compound & system & method & lattice constant (fixed at the lone layer's) [Å] \\
\hline
AbA/BaB/AbA-stacked 3-layer WSe$_2$ & stacking order: bottom → top, anions: uppercase & r²SCAN+rVV10 & 3.303 \\